First-principles data

## Ti₂SrF₁₁ in P1̄, no. 2
r2SCAN meta-GGA results
C11: 65.1 GPa
C12: 17.3 GPa
C13: 15.6 GPa
C22: 56.5 GPa
C23: 23.6 GPa
C33: 66.5 GPa

## BiYO₄ in P2₁/c, no. 14
r2SCAN meta-GGA results
C11: 202 GPa
C12: 78.4 GPa
C13: 76.0 GPa
C22: 262 GPa
C23: 81.7 GPa
C33: 245 GPa

## AlNiMg in Pnma, no. 62
r2SCAN meta-GGA results
C44: 59.3 GPa
C55: 29.7 GPa
C66: 76.5 GPa

## Ag4S2F3 in C2/c
r2SCAN meta-GGA results
C44: 3.3 GPa
C55: 12.0 GPa
C66: 9.9 GPa
C15: -3.2 GPa
C25: -3.1 GPa
C35: -4.2 GPa

## KLaSiS4 in P21
r²SCAN+rVV10 results
C44: 11.3 GPa
C55: 15.7 GPa
C66: 12.3 GPa
C15: -11.1 GPa
C25: 1.3 GPa
C35: -0.1 GPa

## MnFe6Al3 in P21/m
r2SCAN meta-GGA results
C46: -22.7 GPa

## Sr₄Se₃ in R3̄m, no. 166
r²SCAN+rVV10 results
C11: 62.7 GPa
C12: 21.0 GPa
C13: 20.2 GPa
C33: 65.7 GPa
C44: 16.4 GPa
C14: -0.4 GPa

## sodium copper trifluoride in P2₁/c, no. 14
r2SCAN meta-GGA results
remark: elastically unstable
C46: -6.8 GPa

## Pt₃Mn in I4/mmm, no. 139
r2SCAN meta-GGA results
C11: 307 GPa
C12: 183 GPa
C13: 179 GPa
C33: 314 GPa
C44: 111 GPa
C66: 107 GPa

## GaFeSm₃S₇ in P6₃, no. 173
r2SCAN meta-GGA results
C11: 105 GPa
C12: 42.7 GPa
C13: 48.3 GPa
C33: 93.5 GPa
C44: 35.5 GPa

## In₅TlS₆ in P2₁/m, no. 11
r²SCAN+rVV10 results
C46: 0.8 GPa

## YbSb₂S₄ in Pnma, no. 62
r2SCAN meta-GGA results
C44: 18.2 GPa
C55: 18.2 GPa
C66: 20.4 GPa